We ran B2GP-PLYP-D3(BJ)//ωB97X-D3(BJ) on gaseous InClBr (name: bromochloroindium) (remark: not checked against measurements) and found that its vertical ionization energy is 8.90 eV, its IE_ad is 7.96 eV, its vertical EA is 2.73 eV, its EA (adiabatic) is 3.33 eV and its VDE (anion) is 3.71 eV.
We ran transition-state theory on r2SCAN+rVV10 on MoCl5 adsorbed on a full inhibitor layer of butanethiol (bound by BuSH → C4H9S* + ½ H2; 5.7 per nm²) on clean (0001) facet of Ru (cell footprint 1.57 nm², gas pressure set to 10 Pa) (remark: not checked against measurements; each molecule is taken to wait as the bound ion; the adsorbed precursor is ionized, so this holds only at about one per cell; with estimated vibrations) and found that its log10(equilibrium coverage) of the molecularly adsorbed species at 400 °C, as a fraction of sites and with reactions neglected is -1.8.
We ran B3LYP-D4/C-PCM on the first transition state in the aqueous cleavage of the Si-N bond of Si(OH)3-NHSiH3 (a cluster model of silicon nitride) by H2SO4 (3 further explicit waters, etchant at 1 mol/L, its parts already together, associative path; at this point: Si-O forms) and found that its Si–N_LG distance (LG: leaving group) is 1.879 Å, its imaginary frequency magnitude is 139 1/cm, its length of the partially formed Si-O bond is 2.314 Å and its bond angle between the attacking and departing groups is 177 deg.
When gaseous AlCpCl2⁺ (doublet, cation of: dichloro(cyclopentadienyl)aluminium) is calculated with ωB97X-D3(BJ), the zero-point vibrational energy (ZPVE) is 2.356 eV.
We ran r2SCAN with half a core hole on the mean spectrum of 32 random O atoms in non-crystalline In–Ga–Zn oxide with [In]:[Ga]:[Zn] = 3:1:1 (defects: none, broadening: 1 eV, energy calibration: ZnO peak (expt.)) (remark: such values missed their lab check; a learned potential made the glass) and found that its X-ray absorption onset E_onset at the O K edge (0.25 Mb criterion) is 531.58 eV, its centroid energy of the O K-edge absorption spectrum between 528 and 548 eV is 538.60 eV, its X-ray absorption peak energy E_p (O K edge, 1st of 2 peaks) is 533.9 eV and its O K-edge absorption peak energy (2nd of 2 peaks) is 538.0 eV.
We ran r2SCAN+rVV10 on HF on the bare rhenium (0001) surface (associative (non-dissociative) adsorption at 0.95 nm⁻²) and found that its adsorption-induced deformation energy of the surface is 0.01 eV, its E_def(adsorbate) is 0.02 eV, its interaction energy of adsorbate and substrate frozen in their adsorbed geometries is -0.36 eV, its adsorption energy contribution from nonlocal vdW correlation is -0.11 eV, its change in zero-point vibrational energy on adsorption is 0.03 eV and its highest harmonic ν̃ of the adsorbate is 3594 1/cm.
When the gas-phase dissociative electron attachment e⁻ + TaCl4(SMe) → TaCl3(SMe)⁻ + Cl is calculated with PBE0-D3(BJ)//ωB97X-D3(BJ) (remark: not checked against measurements), the thermochemical reaction threshold ΔE(0 K) is 2.13 eV.
When an O atom (neighbours Zn at 1.99 Å (which has 4 O), In at 2.07 Å (5 O), In at 2.24 Å (6 O); 2.63 Å from the defect) at interstitial H (charge -1; as H on metal; nearest metals In at 1.7 Å, In at 2.1 Å, Zn at 2.5 Å, In at 3.2 Å and In at 3.4 Å) in non-crystalline In–Ga–Zn oxide with [In]:[Ga]:[Zn] = 2:1:1 is calculated with HSE06 ΔSCF on r2SCAN geometries (remark: not checked against measurements; a learned potential made the glass; usually not the lowest form at this charge; includes a lasting rearrangement of the glass; without the cell's charged background, about 0.2 eV higher per unit of positive charge), the ΔE_B(O 1s) with respect to the pristine-film O average is -0.97 eV.